Relaxed structures from a DFT study of these cases:
- a regular As-As bond with added 2 F near the interface of Al2O3 on As-terminated In0.5Ga0.5As(001)
- a regular As-As bond near the interface of Al2O3 on As-terminated In0.5Ga0.5As(001)

They can include metastable forms and reference structures, such as a clean host or a free molecule. Learned potentials proposed many of the starting structures, and made any amorphous part.

A periodic cell (Al58As56F2Ga24H4In24O81, charge -1, net moment 1 μB), relaxed in r2SCAN:
249
Lattice="11.849 0 0 0 11.7451 0 -0.5169 -0.4714 31.2563" pbc="T T T"
As 4.064 4.768 0.159
As 0.96 0.68 0.269
As 8.165 7.675 0.286
As 8.416 1.856 0.374
As 10.654 4.758 0.414
H 5.263 5.671 0.388
As 0.653 6.449 0.5
As 3.546 9.362 0.645
As 9.695 9.597 0.65
In 5.948 2.756 1.312
In 11.806 2.69 1.594
In 5.869 8.697 1.55
Ga 2.744 11.478 1.625
Ga 8.737 11.637 1.794
Ga 2.643 5.735 1.88
Ga 9.034 5.849 1.887
In 11.767 8.555 1.896
As 4.259 1.33 2.915
As 7.4 4.276 3.012
As 10.213 1.301 3.235
As 4.246 7.171 3.172
As 7.348 10.127 3.219
As 1.479 4.087 3.269
As 1.474 10.094 3.297
As 10.191 7.226 3.508
Ga 2.964 2.702 4.593
Ga 8.742 2.784 4.552
In 5.795 5.635 4.601
In 5.721 11.649 4.58
Ga 2.883 8.614 4.665
In 11.721 11.552 4.742
In -0.066 5.593 4.762
Ga 8.715 8.691 4.758
As 1.557 1.278 6.11
As 7.377 1.319 6.064
As 4.243 4.176 6.126
As 10.074 4.188 6.143
As 7.345 7.148 6.118
As 1.516 7.152 6.146
As 4.197 10.145 6.118
As 10.103 10.117 6.205
In -0.098 2.729 7.541
In 5.827 2.742 7.612
Ga 2.864 5.668 7.554
Ga 8.736 5.711 7.579
In -0.121 8.605 7.607
In 5.782 8.653 7.566
Ga 2.848 11.571 7.62
Ga 8.728 11.612 7.566
As 10.128 1.29 9.021
As 1.472 4.235 9.018
As 4.205 7.145 9.017
As 7.375 10.132 9.033
As 4.212 1.298 9.099
As 7.389 4.254 9.078
As 10.095 7.161 9.078
As 1.464 10.099 9.079
Ga 2.835 2.809 10.503
Ga 8.794 2.773 10.47
In -0.157 5.65 10.503
In 5.76 5.71 10.54
Ga 2.845 8.587 10.476
Ga 8.714 8.666 10.507
In -0.167 11.566 10.526
In 5.819 11.575 10.551
As 1.422 1.376 11.926
As 1.471 7.112 11.932
As 4.227 10.035 11.936
As 7.428 1.362 11.968
As 10.125 4.17 12.003
As 7.348 7.191 11.996
As 10.056 10.126 12.005
As 4.182 4.249 12.051
Ga 2.835 -0.151 13.215
In -0.161 8.567 13.331
Ga 8.701 5.653 13.373
Ga 8.756 -0.058 13.475
In 5.884 2.833 13.486
Ga 2.758 5.689 13.506
In 5.781 8.633 13.541
In -0.116 2.767 13.556
As 1.37 10.234 14.594
As 4.241 1.21 14.689
As 10.139 7.022 14.767
As 7.4 10.223 14.931
As 7.39 4.348 15.032
As 4.033 7.229 14.984
As 10.139 1.325 15.085
As 1.447 4.215 15.106
Ga 9.029 8.749 16.095
Ga 2.687 8.958 16.177
Ga 2.951 2.546 16.267
In 5.587 -0.23 16.418
In -0.12 11.404 16.402
Ga 8.77 2.871 16.51
In 11.529 5.635 16.541
In 5.579 5.731 16.482
As 7.211 7.68 17.358
As 0.737 7.911 17.417
H 8.4 0.262 17.749
As 2.047 0.597 17.703
As 4.589 3.586 17.733
As 7.314 1.321 17.785
As 10.689 9.452 17.826
As 3.643 10.443 17.891
F 8.428 6.386 18.022
As 10.066 4.265 18.24
F 4.638 7.871 18.802
H 1.164 7.778 18.864
Al 3.019 4.019 19.421
Al 6.13 7.98 19.636
O 1.389 4.67 19.759
Al 8.577 5.939 19.839
O 9.545 11.424 19.755
Al -0.127 3.653 19.858
O 6.755 6.226 19.931
O 0.022 1.853 19.966
Al 1.628 1.009 20.089
O 6.712 9.637 20.064
Al 7.446 1.686 20.237
O 4.512 0.395 20.34
O 9.284 7.452 20.284
O 2.75 2.479 20.445
Al 10.372 0.977 20.49
O 9.12 2.271 20.533
Al 8.261 10.535 20.482
O 3.783 5.193 20.594
O 6.082 2.762 20.724
Al 4.457 2.01 20.774
Al 5.596 10.897 20.774
O 7.14 0.107 21.027
Al 2.07 5.861 21.047
Al 5.379 5.892 21.011
O 1.262 -0.144 21.319
O 5.246 7.625 21.281
O 2.532 7.532 21.432
O 8.642 4.987 21.487
O 11.127 3.841 21.558
O 0.314 6.406 21.632
Al 9.929 8.206 21.661
Al 9.284 3.375 21.948
O -0.276 8.951 21.888
O 9.081 9.807 21.876
Al 3.929 8.441 22.136
O 4.652 10.128 22.1
O 10.54 0.682 22.262
O 6.188 5.152 22.429
Al 1.034 7.852 22.428
Al 0.689 10.419 22.414
O 4.328 2.73 22.474
Al 6.139 3.354 22.459
O 1.93 4.803 22.524
O 7.763 2.582 22.646
Al 0.115 4.99 22.619
Al 2.699 3.305 22.912
Al 7.9 5.917 22.867
O 9.259 7.161 22.996
O 2.006 9.394 23.035
Al 9.708 10.812 23.206
Al 11.386 1.853 23.311
O 1.224 2.456 23.336
O 10.068 3.011 23.623
Al 4.754 11.037 23.654
O 5.857 0.802 23.751
O 4.01 7.737 23.807
O 11.397 10.706 23.842
O 8.472 0.052 24.014
Al 7.454 1.506 24.024
O 1.15 7.367 24.141
O 3.513 0.573 24.184
O 7.044 7.074 24.219
O 6.064 3.191 24.303
O 11.393 5.181 24.31
O 8.278 4.865 24.352
O 6.108 10.077 24.41
Al 4.629 1.984 24.508
O 9.017 9.455 24.526
Al 8.754 7.728 24.614
Al 2.542 8.589 24.638
O 3.212 3.349 24.677
Al 5.361 7.211 24.801
Al 9.911 4.287 24.871
O 3.732 10.008 24.901
O -0.08 1.398 24.997
Al 7.704 10.488 24.991
Al 6.654 4.646 25.115
Al 1.449 2.394 25.25
O 5.092 5.508 25.316
Al 0.753 6.102 25.33
Al -0.177 -0.287 25.411
Al 2.987 -0.264 25.724
O 7.822 1.655 25.85
Al 3.571 4.674 25.865
O 2.417 5.935 25.938
O 9.499 7.007 25.977
Al 5.304 9.887 26.032
O 1.322 10.768 25.961
O 0.911 3.712 26.241
O 2.41 1.338 26.317
O 4.915 2.037 26.321
O 5.319 8.126 26.324
O 9.813 3.455 26.421
O 2.199 8.473 26.381
O 10.273 0.05 26.487
Al 9.473 1.67 26.605
O 7.093 10.288 26.626
O 6.82 4.096 26.763
Al 6.529 2.339 26.884
O 0.236 6.744 26.896
O 4.405 11.169 26.899
Al 10.534 7.579 27.248
O 11.106 9.276 27.278
Al 1.097 9.59 27.391
O 3.403 3.898 27.487
Al 2.078 7.003 27.506
Al 3.434 2.082 27.575
Al 1.074 3.707 27.982
Al 10.58 10.843 28.007
Al 5.178 7.648 28.05
O 3.791 6.572 28.222
Al 9.653 3.728 28.29
Al 6.726 4.88 28.348
Al 7.651 10.053 28.3
O 9.322 1.959 28.357
O 6.562 6.614 28.425
O 8.36 8.497 28.412
O 0.418 11.161 28.39
O 6.84 2.09 28.587
O 1.785 2.164 28.639
O 11.31 4.138 28.667
O 1.615 5.373 28.68
O 1.717 8.469 28.707
O 9.014 11.138 28.73
Al 4.713 11.264 28.669
O 8.435 4.936 28.761
O 10.303 6.789 28.844
O 4.675 9.191 28.771
O 4.389 1.373 28.91
Al 3.57 4.969 29.009
O 6.503 11.216 29.041
Al 8.407 6.883 29.114
O 5.348 4.179 29.168
O 2.93 11.053 29.174
Al 7.985 0.831 29.284
Al 1.51 0.482 29.377
Al -0.138 5.759 29.363
Al 3.037 9.292 29.595
Al 5.505 2.462 29.782
H 9.568 9.375 30.475

A periodic cell (Al58As56F2Ga24H4In24O81, charge -2), relaxed in r2SCAN:
249
Lattice="11.849 0 0 0 11.7451 0 -0.5169 -0.4714 31.2563" pbc="T T T"
As 7.959 2.128 0.167
As 4.171 4.72 0.172
As 0.948 0.747 0.262
As 10.668 4.822 0.324
As 0.682 6.501 0.313
As 8.136 7.776 0.265
H 5.268 5.756 0.36
As 9.658 9.717 0.609
As 3.51 9.385 0.687
In -0.023 2.791 1.554
In 5.764 2.956 1.633
In 5.833 8.731 1.579
Ga 2.681 11.494 1.635
Ga 8.569 0.024 1.691
Ga 2.614 5.748 1.802
Ga 9.067 5.92 1.821
In 11.778 8.566 1.795
As 4.171 1.319 2.989
As 10.121 1.388 3.075
As 7.438 4.412 3.075
As 4.216 7.167 3.141
As 7.326 10.188 3.186
As 1.478 4.14 3.25
As 1.417 10.11 3.278
As 10.208 7.285 3.454
Ga 8.741 2.824 4.547
Ga 2.91 2.739 4.635
Ga 2.861 8.631 4.637
In 11.627 11.612 4.637
In 5.722 11.671 4.618
In -0.065 5.651 4.743
In 5.77 5.71 4.655
Ga 8.73 8.738 4.729
As 1.493 1.281 6.067
As 7.399 1.348 6.054
As 4.249 4.183 6.133
As 10.109 4.201 6.107
As 1.532 7.171 6.137
As 7.374 7.2 6.112
As 4.192 10.139 6.092
As 10.114 10.152 6.176
In -0.085 2.755 7.565
In 5.85 2.755 7.63
Ga 2.883 5.687 7.57
Ga 8.773 5.713 7.558
In -0.097 8.636 7.603
In 5.8 8.684 7.58
Ga 2.833 11.574 7.584
Ga 8.747 11.627 7.575
As 10.162 1.288 9.019
As 1.509 4.242 9.021
As 10.147 7.142 9.044
As 4.249 7.15 9.012
As 7.413 10.137 9.031
As 4.232 1.27 9.055
As 7.452 4.251 9.054
As 1.506 10.103 9.067
Ga 2.895 2.796 10.495
Ga 8.837 2.758 10.498
In -0.101 5.661 10.541
In 5.846 5.722 10.522
Ga 2.9 8.598 10.496
Ga 8.766 8.633 10.493
In -0.113 11.569 10.535
In 5.839 11.563 10.561
As 1.503 1.353 11.917
As 1.563 7.111 11.943
As 7.474 1.313 11.96
As 10.194 4.145 12.009
As 4.304 4.218 11.982
As 7.413 7.185 12
As 4.304 10.001 11.973
As 10.133 10.065 11.952
Ga 2.913 -0.163 13.249
Ga 8.8 -0.183 13.441
Ga 8.767 5.63 13.393
In -0.078 8.565 13.362
In 5.958 2.807 13.497
Ga 2.939 5.673 13.469
In -0.025 2.729 13.581
In 5.862 8.589 13.632
As 1.472 10.213 14.636
As 4.312 1.206 14.725
As 10.197 7.033 14.763
As 10.181 1.2 14.954
As 1.635 4.224 14.98
As 7.452 4.316 15.028
As 7.507 10.137 14.996
As 4.183 7.131 15.076
Ga 2.808 8.913 16.21
Ga 2.996 2.543 16.316
Ga 9.027 8.578 16.285
Ga 8.915 2.83 16.418
In -0.146 5.628 16.396
In -0.071 11.399 16.419
In 5.688 11.487 16.422
In 5.847 5.759 16.704
As 0.837 7.877 17.41
As 10.996 3.471 17.555
H 8.461 0.255 17.744
As 7.41 1.345 17.724
As 7.614 7.338 17.743
As 2.083 0.618 17.759
As 4.557 3.583 17.874
As 10.805 9.421 17.859
As 3.732 10.461 17.913
H 1.279 7.673 18.844
F 4.614 7.755 18.809
F 8.337 4.427 18.99
Al 2.954 4.112 19.495
Al 6.093 7.979 19.635
Al -0.178 3.651 19.833
O 1.327 4.735 19.83
Al 8.362 5.912 19.814
O 9.517 11.372 19.771
O 0.027 1.833 20.12
O 6.62 9.659 20.08
Al 1.647 1.029 20.176
Al 7.465 1.748 20.157
O 6.644 6.3 20.207
O 4.419 0.5 20.33
O 9.388 7.243 20.297
Al 10.368 0.915 20.502
Al 8.173 10.551 20.481
O 9.15 2.217 20.557
Al 4.495 2.142 20.671
O 2.687 2.583 20.677
O 6.139 2.826 20.729
O 3.707 5.237 20.72
Al 5.486 10.954 20.707
O 7.064 0.161 20.946
Al 1.969 5.892 21.137
Al 5.251 5.998 21.203
O 1.296 -0.179 21.359
O 5.089 7.726 21.369
O 11.064 3.894 21.52
O 8.582 4.929 21.519
O 2.399 7.563 21.505
Al 9.869 8.149 21.633
O 0.221 6.411 21.781
Al 9.28 3.365 21.923
O -0.359 8.961 21.938
O 8.993 9.751 21.854
O 4.544 10.22 22.083
Al 3.77 8.541 22.182
O 10.545 0.558 22.275
Al 0.637 10.421 22.428
O 4.386 2.734 22.482
Al 6.168 3.363 22.477
Al 0.922 7.857 22.535
O 1.868 4.78 22.574
O 6.136 5.182 22.579
O 7.775 2.569 22.671
Al 2.653 3.219 22.677
Al 0.064 4.937 22.678
Al 7.905 5.853 22.825
O 9.111 7.177 23.003
O 1.957 9.405 23.077
Al 9.696 10.72 23.183
Al 11.389 1.775 23.282
O 1.2 2.4 23.257
O 10.109 2.97 23.6
Al 4.723 11.075 23.634
O 5.856 0.8 23.776
O 3.896 7.772 23.858
O 11.363 10.64 23.895
O 8.45 -0.034 23.974
Al 7.484 1.445 23.976
O 3.49 0.593 24.178
O 6.062 3.235 24.349
O 8.306 4.854 24.32
O 0.997 7.471 24.29
Al 4.603 2.035 24.428
O 11.363 5.173 24.387
O 6.05 10.037 24.379
O 6.957 6.91 24.475
O 8.964 9.372 24.542
O 3.136 3.311 24.606
Al 8.7 7.644 24.664
Al 2.462 8.638 24.696
Al 9.887 4.237 24.849
Al 5.221 7.214 24.856
O 3.695 10.033 24.92
Al 7.657 10.425 24.93
O -0.038 1.361 24.97
Al 6.586 4.851 24.985
Al 1.496 2.379 25.18
O 4.914 5.517 25.295
Al -0.17 -0.305 25.416
Al 0.608 6.179 25.456
Al 2.978 -0.242 25.725
O 7.892 1.687 25.755
Al 3.428 4.646 25.793
O 2.294 5.933 25.998
O 9.589 7.002 25.981
Al 5.264 9.897 26.012
O 1.323 10.74 25.984
O 2.401 1.327 26.338
O 4.902 2.022 26.259
O 0.948 3.64 26.252
O 9.818 3.459 26.428
O 5.24 8.152 26.369
O 2.19 8.459 26.448
O 10.307 0.079 26.511
Al 9.493 1.689 26.588
Al 6.539 2.474 26.616
O 6.798 4.241 26.648
O 7.078 10.265 26.585
O 4.391 11.162 26.922
O 0.175 6.719 27.177
O 11.116 9.322 27.342
O 3.456 3.876 27.439
Al 10.329 7.723 27.376
Al 1.107 9.59 27.439
Al 3.503 2.064 27.53
Al 2.13 7 27.557
Al 1.102 3.652 27.982
Al 10.63 10.916 28.035
Al 5.168 7.672 28.085
O 8.505 8.472 28.249
Al 7.709 10.036 28.221
O 6.888 2.077 28.296
Al 9.668 3.74 28.285
Al 6.736 4.922 28.258
O 3.824 6.557 28.276
O 9.373 1.953 28.367
O 6.581 6.664 28.442
O 0.472 11.183 28.428
O 11.332 4.176 28.605
O 1.853 2.163 28.677
O 8.423 4.936 28.734
O 1.714 5.294 28.686
O 9.033 11.143 28.726
Al 4.749 11.261 28.672
O 1.75 8.481 28.768
O 4.694 9.2 28.841
O 4.458 1.378 28.909
O 10.224 6.811 28.92
Al 3.61 4.899 28.955
Al -0.082 5.876 29.037
O 6.554 11.189 28.99
Al 7.964 0.854 29.135
O 5.424 4.15 29.142
Al 8.388 6.882 29.131
O 2.981 11.08 29.239
Al 1.568 0.506 29.399
Al 5.706 2.416 29.611
Al 3.057 9.321 29.649
H 9.54 9.43 30.425

A periodic cell (Al58As56F2Ga24H4In24O81, charge -1, net moment 1 μB), relaxed in r2SCAN:
249
Lattice="11.849 0 0 0 11.7451 0 -0.5169 -0.4714 31.2563" pbc="T T T"
As 7.966 2.111 0.186
As 4.173 4.731 0.198
As 0.93 0.736 0.262
As 10.669 4.834 0.343
As 0.683 6.511 0.328
As 8.138 7.784 0.27
H 5.273 5.765 0.379
As 9.658 9.725 0.623
As 3.499 9.379 0.684
In -0.02 2.794 1.555
In 5.766 2.961 1.648
In 5.828 8.743 1.575
Ga 2.675 11.495 1.629
Ga 8.57 0.031 1.711
Ga 2.613 5.764 1.821
Ga 9.067 5.934 1.833
In 11.779 8.579 1.804
As 4.163 1.326 2.989
As 10.124 1.405 3.087
As 7.438 4.427 3.082
As 4.217 7.187 3.152
As 7.317 10.197 3.193
As 1.47 4.15 3.259
As 1.419 10.124 3.285
As 10.206 7.303 3.463
In 5.716 -0.057 4.618
Ga 2.909 2.753 4.635
Ga 8.742 2.847 4.553
Ga 2.863 8.652 4.644
In 11.633 11.631 4.639
In -0.071 5.667 4.746
In 5.772 5.73 4.657
Ga 8.729 8.758 4.731
As 1.496 1.3 6.076
As 7.393 1.372 6.053
As 4.245 4.205 6.13
As 10.097 4.234 6.123
As 1.528 7.192 6.137
As 7.372 7.223 6.118
As 4.189 10.164 6.105
As 10.112 10.178 6.176
Ga 8.746 -0.087 7.563
In -0.087 2.782 7.553
In 5.848 2.784 7.623
Ga 2.882 5.712 7.56
Ga 8.762 5.75 7.575
In -0.097 8.664 7.594
In 5.803 8.712 7.579
Ga 2.836 11.603 7.596
As 10.157 1.321 9.01
As 1.505 4.271 9.01
As 4.248 7.175 9.005
As 7.413 10.176 9.027
As 4.235 1.311 9.068
As 7.43 4.282 9.071
As 10.141 7.195 9.056
As 1.501 10.127 9.073
In -0.121 -0.14 10.52
Ga 2.884 2.837 10.488
Ga 8.835 2.791 10.482
In -0.105 5.693 10.515
In 5.817 5.75 10.538
Ga 2.905 8.619 10.482
Ga 8.766 8.7 10.5
In 5.855 -0.138 10.559
As 1.49 1.394 11.904
As 1.554 7.136 11.93
As 4.301 10.044 11.948
As 7.49 1.357 11.977
As 10.182 4.189 11.988
As 4.252 4.264 12.018
As 7.418 7.222 11.979
As 10.121 10.15 11.985
Ga 2.906 -0.125 13.214
In -0.077 8.612 13.315
Ga 8.768 5.68 13.37
Ga 8.825 -0.076 13.513
In -0.049 2.776 13.537
In 5.948 2.851 13.473
Ga 2.872 5.715 13.508
In 5.876 8.645 13.576
As 1.466 10.249 14.596
As 4.324 1.223 14.678
As 10.26 7.033 14.723
As 1.562 4.205 15.047
As 7.457 4.359 14.991
As 4.177 7.207 15.019
As 7.531 10.159 14.989
As 10.235 1.332 15.074
Ga 9.149 8.619 16.204
Ga 2.827 8.973 16.158
Ga 3.044 2.558 16.272
In 5.702 -0.228 16.385
In -0.031 11.406 16.418
Ga 8.884 2.939 16.478
In -0.129 5.678 16.458
In 5.758 5.733 16.585
As 0.9 7.926 17.391
As 7.402 7.578 17.503
H 8.476 0.297 17.736
As 2.131 0.621 17.705
As 7.409 1.371 17.679
As 4.601 3.62 17.776
As 10.84 9.431 17.858
As 3.758 10.477 17.87
As 10.121 4.479 18.116
H 1.349 7.73 18.823
F 4.705 7.84 18.824
F 7.679 3.939 19.454
Al 3.012 4.038 19.469
Al 6.184 7.978 19.679
O 9.606 11.371 19.712
O 1.371 4.685 19.797
O 0.024 1.869 19.912
Al -0.171 3.68 19.853
Al 8.444 5.621 19.896
Al 7.449 2.031 20.048
O 6.724 6.238 20.026
Al 1.637 1.024 20.087
O 6.688 9.67 20.08
O 9.237 7.188 20.239
O 4.346 0.378 20.401
Al 8.212 10.651 20.426
Al 10.402 0.935 20.462
O 2.718 2.518 20.535
O 9.185 2.223 20.562
O 3.753 5.201 20.663
Al 5.563 10.958 20.721
O 7.087 0.259 20.808
O 5.966 2.755 20.805
Al 4.4 1.979 20.872
Al 2.03 5.861 21.098
Al 5.344 5.905 21.068
O 1.213 -0.16 21.277
O 5.213 7.634 21.339
O 2.463 7.54 21.477
Al 9.818 8.132 21.54
O 11.154 3.789 21.595
O 8.711 4.888 21.582
O 0.267 6.373 21.711
O 8.999 9.771 21.788
O 11.478 8.915 21.858
Al 9.323 3.282 21.992
Al 3.882 8.457 22.14
O 4.628 10.142 22.088
O 10.571 0.605 22.243
Al 0.608 10.402 22.357
Al 6.131 3.334 22.505
O 6.196 5.143 22.48
Al 0.944 7.845 22.471
O 4.295 2.689 22.58
O 1.923 4.814 22.588
O 7.759 2.572 22.665
Al 0.11 4.941 22.682
Al 7.928 5.821 22.847
Al 2.659 3.291 22.912
O 9.11 7.175 22.961
O 1.919 9.404 23.044
Al 9.678 10.694 23.154
Al 11.406 1.777 23.299
O 1.206 2.43 23.332
Al 4.727 11.035 23.635
O 5.858 0.795 23.75
O 10.092 2.924 23.664
O 3.925 7.75 23.828
O 11.344 10.617 23.839
O 8.454 -0.041 23.952
Al 7.492 1.433 23.966
O 3.501 0.559 24.202
O 1.019 7.43 24.229
O 8.316 4.832 24.345
O 6.04 3.241 24.35
O 11.381 5.152 24.384
O 6.973 6.883 24.442
O 6.063 10.037 24.394
Al 4.609 1.994 24.471
O 8.962 9.37 24.502
Al 8.716 7.643 24.629
Al 2.46 8.624 24.648
O 3.135 3.307 24.707
Al 5.241 7.197 24.844
Al 9.904 4.225 24.881
O 3.699 9.996 24.911
Al 7.671 10.426 24.939
O -0.034 1.303 24.972
Al 6.609 4.822 25.033
Al 1.463 2.329 25.264
O 4.939 5.507 25.312
Al -0.193 -0.367 25.386
Al 0.611 6.191 25.443
Al 2.977 -0.286 25.735
O 7.887 1.664 25.754
Al 3.463 4.648 25.859
O 9.605 6.998 25.946
O 2.282 5.891 26.002
Al 5.277 9.871 26.018
O 1.312 10.703 25.958
O 4.916 1.986 26.284
O 0.9 3.577 26.316
O 2.412 1.279 26.373
O 5.26 8.125 26.363
O 2.174 8.419 26.407
O 10.291 0.041 26.495
O 9.812 3.441 26.452
Al 9.495 1.664 26.592
O 7.097 10.248 26.59
Al 6.55 2.429 26.658
O 6.798 4.199 26.682
O 4.394 11.123 26.927
O 0.172 6.703 27.164
O 11.113 9.3 27.322
Al 10.324 7.7 27.367
Al 1.103 9.556 27.414
O 3.472 3.851 27.476
Al 2.123 6.975 27.549
Al 3.504 2.036 27.564
Al 1.085 3.621 28.034
Al 10.635 10.893 28.027
Al 5.17 7.641 28.082
O 8.51 8.439 28.235
Al 7.72 10.007 28.227
O 6.901 2.041 28.329
Al 9.667 3.709 28.31
Al 6.736 4.89 28.294
O 3.823 6.525 28.26
O 9.382 1.917 28.374
O 0.477 11.154 28.415
O 6.581 6.634 28.452
O 1.864 2.137 28.706
O 11.323 4.153 28.653
O 1.707 5.275 28.701
O 1.758 8.456 28.742
O 9.044 11.111 28.736
Al 4.755 11.227 28.68
O 8.425 4.909 28.757
O 4.693 9.168 28.838
O 4.47 1.344 28.927
O 10.224 6.788 28.911
Al 3.607 4.881 28.986
O 6.562 11.153 29.001
Al -0.085 5.858 29.06
Al 8.392 6.861 29.14
Al 7.978 0.817 29.16
O 5.429 4.117 29.176
O 2.983 11.053 29.239
Al 1.565 0.471 29.405
Al 5.713 2.381 29.641
Al 3.054 9.295 29.642
H 9.541 9.446 30.441
